Within r2SCAN, Nb4BaO6 (P4/mmm, No. 123) is found to have an average phonon frequency of 320 cm^-1, a Debye temperature from the first moment of the phonon density of states of 613 K, a width of the largest phonon bandgap of 51 cm^-1, a vibrational zero-point energy of 59.4 meV per atom and a mass-specific isochoric heat capacity at 298 K of 0.365 kJ/(kg K). Li9NS3 (Pm-3m) was studied in r2SCAN, where its average phonon frequency of the Li atoms equals 362 cm^-1, its average phonon frequency of the N atoms equals 408 cm^-1 and its average phonon frequency of the S atoms equals 211 cm^-1. gallium tantalate (Pna2_1, No. 33) was studied in r2SCAN, where its average phonon frequency of the Ga atoms equals 222 cm^-1, its average phonon frequency of the Ta atoms equals 176 cm^-1 and its average phonon frequency of the O atoms equals 475 cm^-1. cadmium diphosphide (I4_122, No. 98) was studied in r2SCAN, where its average phonon frequency of the Cd atoms equals 95 cm^-1 and its average phonon frequency of the P atoms equals 296 cm^-1. Within r2SCAN, BiYCa2O6 (R3, No. 146) is found to have an average phonon frequency of the Ca atoms of 221 cm^-1, an average phonon frequency of the Y atoms of 194 cm^-1, an average phonon frequency of the Bi atoms of 161 cm^-1 and an average phonon frequency of the O atoms of 384 cm^-1. Within r2SCAN, YbZn2P2 (P-3m1) is found to have an average phonon frequency of 180 cm^-1, a Debye temperature from the first moment of the phonon density of states of 346 K, a width of the largest phonon bandgap of 47 cm^-1, a vibrational zero-point energy of 33.5 meV per atom and a mass-specific isochoric heat capacity at 298 K of 0.316 kJ/(kg K). Within r2SCAN, 2H-AlAuO2 (P6_3/mmc, No. 194) is found to have an average phonon frequency of the Au atoms of 115 cm^-1, an average phonon frequency of the Al atoms of 410 cm^-1 and an average phonon frequency of the O atoms of 501 cm^-1. Within r2SCAN, orthorhombic perovskite calcium zirconate is found to have an average phonon frequency of the Ca atoms of 206 cm^-1, an average phonon frequency of the Zr atoms of 228 cm^-1 and an average phonon frequency of the O atoms of 395 cm^-1. Within r2SCAN, Pd3CaBa2O6 (Fmmm, No. 69) is found to have an average phonon frequency of the Ba atoms of 85 cm^-1, an average phonon frequency of the Ca atoms of 246 cm^-1, an average phonon frequency of the Pd atoms of 201 cm^-1 and an average phonon frequency of the O atoms of 398 cm^-1. V2TiO6 (Cm, No. 8) was studied in r2SCAN+U, where its average phonon frequency of the Ti atoms equals 295 cm^-1, its average phonon frequency of the V atoms equals 318 cm^-1 and its average phonon frequency of the O atoms equals 452 cm^-1. MoTeS (R3m, No. 160) was studied in r2SCAN+rVV10, where its average phonon frequency of the Mo atoms equals 218 cm^-1, its average phonon frequency of the Te atoms equals 142 cm^-1 and its average phonon frequency of the S atoms equals 296 cm^-1. CdTl2CsCl5 (I4/mcm, No. 140) was studied in r2SCAN+rVV10, where its average phonon frequency of the Cs atoms equals 58 cm^-1, its average phonon frequency of the Tl atoms equals 41 cm^-1, its average phonon frequency of the Cd atoms equals 105 cm^-1 and its average phonon frequency of the Cl atoms equals 132 cm^-1. Sn2Ir (Fm-3m, No. 225) was studied in r2SCAN, where its average phonon frequency of the Ir atoms equals 102 cm^-1 and its average phonon frequency of the Sn atoms equals 131 cm^-1. Within r2SCAN, Cr2MnNa2Se6 (C2/m, No. 12) is found to have an average phonon frequency of the Na atoms of 141 cm^-1, an average phonon frequency of the Mn atoms of 215 cm^-1, an average phonon frequency of the Cr atoms of 220 cm^-1 and an average phonon frequency of the Se atoms of 145 cm^-1. Within r2SCAN+U, CuCo2O4 (Imma) is found to have an average phonon frequency of 398 cm^-1, a Debye temperature from the first moment of the phonon density of states of 764 K, a width of the largest phonon bandgap of 0 cm^-1, a vibrational zero-point energy of 74.1 meV per atom and a mass-specific isochoric heat capacity at 298 K of 0.518 kJ/(kg K). zinc-blende aluminum phosphide (F-43m, No. 216) was studied in r2SCAN, where its average phonon frequency of the Al atoms equals 311 cm^-1 and its average phonon frequency of the P atoms equals 306 cm^-1. Sr3CaS4 (Cmmm) was studied in r2SCAN+rVV10, where its average phonon frequency of the Sr atoms equals 127 cm^-1, its average phonon frequency of the Ca atoms equals 170 cm^-1 and its average phonon frequency of the S atoms equals 207 cm^-1. TiZrCuO5 (P2_12_12_1, No. 19) was studied in r2SCAN, where its average phonon frequency of the Cu atoms equals 205 cm^-1, its average phonon frequency of the Zr atoms equals 200 cm^-1, its average phonon frequency of the Ti atoms equals 334 cm^-1 and its average phonon frequency of the O atoms equals 442 cm^-1. Within r2SCAN, Sr3TiGe2O9 (P-3m1) is found to have an average phonon frequency of the Sr atoms of 145 cm^-1, an average phonon frequency of the Ti atoms of 325 cm^-1, an average phonon frequency of the Ge atoms of 276 cm^-1 and an average phonon frequency of the O atoms of 417 cm^-1. Within r2SCAN+U, Cu3NiO6H6Cl2 (R-3m, No. 166) is found to have an average phonon frequency of the Cu atoms of 195 cm^-1, an average phonon frequency of the Ni atoms of 221 cm^-1, an average phonon frequency of the O atoms of 465 cm^-1, an average phonon frequency of the H atoms of 1663 cm^-1 and an average phonon frequency of the Cl atoms of 150 cm^-1. BaAg2VS4 (I222) was studied in r2SCAN, where its average phonon frequency equals 164 cm^-1, its Debye temperature from the first moment of the phonon density of states equals 314 K, its width of the largest phonon bandgap equals 49 cm^-1, its vibrational zero-point energy equals 30.5 meV per atom and its mass-specific isochoric heat capacity at 298 K equals 0.348 kJ/(kg K). Na2Mg2AsP (P4mm) was studied in r2SCAN, where its average phonon frequency of the Na atoms equals 125 cm^-1, its average phonon frequency of the Mg atoms equals 254 cm^-1, its average phonon frequency of the As atoms equals 140 cm^-1 and its average phonon frequency of the P atoms equals 224 cm^-1. Within r2SCAN, CaSiF6 (R-3) is found to have an average phonon frequency of the Ca atoms of 231 cm^-1, an average phonon frequency of the Si atoms of 569 cm^-1 and an average phonon frequency of the F atoms of 348 cm^-1. FeY2O5 (Pnma, No. 62) was studied in r2SCAN+U, where its average phonon frequency equals 334 cm^-1, its Debye temperature from the first moment of the phonon density of states equals 640 K, its width of the largest phonon bandgap equals 0 cm^-1, its vibrational zero-point energy equals 62.0 meV per atom and its mass-specific isochoric heat capacity at 298 K equals 0.504 kJ/(kg K).